r2SCAN predicts that Cs2AgF4 (Cmce) has a calculated bandgap energy of 0.76 eV. As measured, Cs2AgF4 (phase not stated) has an optical gap of 2.2 eV (optical absorption).
r2SCAN+D4 gives monoclinic C2N4S2 (P2_1/c) a calculated bandgap energy of 2.54 eV.
HSE06 gives vacancy-ordered double perovskite rubidium hexachlorozirconate (Fm-3m) a calculated bandgap energy of 4.90 eV.
r2SCAN predicts that tetragonal CrCo4Ga2Si (P4/mmm) has a calculated bandgap energy of 0.00 eV.
PBE predicts that tetragonal K2Cu2TiSe4 (P4_2/mcm) has a calculated bandgap energy of 1.38 eV.
PBE gives Ce2Ta5O9 (P4/mmm) a calculated bandgap energy of 0.00 eV.
HSE06 gives orthorhombic YAcS3 (Pnma) a calculated bandgap energy of 1.68 eV.
PBE predicts that trigonal La2CCl2 (P-3m1) has a calculated bandgap energy of 0.93 eV.
HSE06 gives CsAg2TaS4 (Ama2) a calculated bandgap energy of 3.14 eV.
HSE06 gives rhombohedral LaSiTe3 (R-3) a calculated bandgap energy of 1.66 eV.
HSE06 predicts that InSbS3 (Pnma) has a calculated bandgap energy of 2.13 eV.
HSE06 predicts that Rb2AgTaTe4 (Fddd) has a calculated bandgap energy of 2.12 eV.
PBEsol gives LuMgNi4 (F-43m) a calculated bandgap energy of 0.00 eV.
HSE06 gives rhombohedral Rb3Au3Sb2 (R-3m) a calculated bandgap energy of 1.54 eV.
r2SCAN gives hexagonal CaY2Be3Si3 (P-62m) a calculated bandgap energy of 0.00 eV.
HSE06 gives hexagonal LiTl2LuF6 (P6_3mc) a calculated bandgap energy of 5.94 eV.